DFT results

LAK on r2SCAN geometries predicts that an O atom (bonded to 1 In and 2 Ga at 1.84 to 2.16 Å) in InGaZnO$_{4}$ (amorphous) (defect-free, melt-quenched sample 2) (remark: such values missed their lab check; a learned potential made the glass) has a quadrupole coupling C_Q of ¹⁷O of 4.56 MHz.